Calculated properties

DFT-r2SCAN predicts that a free-standing [100] nanowire (d = 0.92 nm) of Al$_{3}$Ru$_{2}$ (I4/mmm, #139) (15 atoms per repeat, as Al9Ru6) (remark: another spin state competes) has a Fermi-level DOS per atom of 0.429 states/(eV atom).

PBEsol + non-self-consistent spin-orbit coupling on rescaled r2SCAN geometries gives a freestanding 2.2 nm thick membrane with (0001) surface orientation, made of niobium disilicide (NbSi$_{2}$) (P6$_{2}$22, #180) (10 atomic layers) a Fermi-level DOS per atom of 0.551 states/(eV atom).

r2SCAN on PBEsol geometries gives chlorine atoms randomly occupying rhodium lattice sites in RhAl (Pm3̄m) (Rh-site fraction 24%, overall site fraction 11.8/100) (remark: the lattice partly rebuilt itself on relaxing; a cell changed shape, which a film might not allow; not fully relaxed) a Fermi-level DOS per atom of 0.24 states/(eV atom).

DFT-r2SCAN predicts that a free-standing 3.12 nm thick (111) film of AuAl2 (Fm-3m) (27 atomic layers, both faces Al-terminated and cut 0.87 Å above the next Au layer) has a Fermi-level DOS per atom of 0.525 states/(eV atom).

RPBE on rescaled r2SCAN geometries predicts that a free-standing [111] nanowire (d = 0.44 nm) of ruthenium monoaluminide (RuAl) (Pm$\bar{3}$m, #221) (6 atoms per repeat, as Al3Ru3) has a Fermi-level DOS per atom of 0.836 states/(eV atom).

DFT-PBEsol gives randomly distributed Ge_Rh substitutional defects in elemental rhodium (Rh) (Fm$\bar{3}$m, #225) (12.0 per 100 lattice sites) a Fermi-level DOS per atom of 1.2 states/(eV atom).

r2SCAN on PBEsol geometries predicts that randomly placed Pd atoms on Ni sites in NiSi (Pnma) (3.1 per 100 lattice sites, or 6% of the Ni sites) has a Fermi-level DOS per atom of 0.26 states/(eV atom).

PBEsol on rescaled r2SCAN geometries gives a free-standing [100] nanowire (d = 0.73 nm) of palladium monosilicide (PdSi) (Pnma, #62) (16 atoms per repeat, as Pd8Si8) (remark: partly reconstructed from the ideal cut) a Fermi-level DOS per atom of 0.538 states/(eV atom).

PBEsol on rescaled r2SCAN geometries predicts that a free-standing [001] nanowire (d = 0.49 nm) of ditantalum silicide (Ta$_{2}$Si) (I4/mcm, #140) (6 atoms per repeat, as Ta4Si2) (remark: run without spin, though it may be magnetic) has a smearing-broadened DOS(E$_{F}$) for an in-gap Fermi level of 0.660 states/(eV atom).

DFT-r2SCAN predicts that a free-standing [110] nanowire (d = 1.57 nm) of tantalum monophosphide (TaP) (I4$_{1}$md, #109) (58 atoms per repeat, as Ta29P29) (remark: partly reconstructed from the ideal cut; magnetic here, unlike the bulk, perhaps spuriously; another spin state competes) has a Fermi-level DOS per atom of 0.352 states/(eV atom).

PBEsol + non-self-consistent spin-orbit coupling on rescaled r2SCAN geometries predicts that a free-standing 0.98 nm thick (0001) film of Ta2N (P-3m1) (6 atomic layers, both faces Ta-terminated and cut 1.26 Å above the next N layer) has a Fermi-level DOS per atom of 0.496 states/(eV atom).

DFT-PBEsol gives Co lattice sites left vacant at random in dicobalt silicide (Co$_{2}$Si) (Pnma, #62) (12.0 per 100 lattice sites, or 18% of the Co sites, begun with parallel moments) (remark: any ferromagnetism of this host is weak, and may not be real; a cell changed shape, which a film might not allow) a Fermi-level DOS per atom of 0.85 states/(eV atom).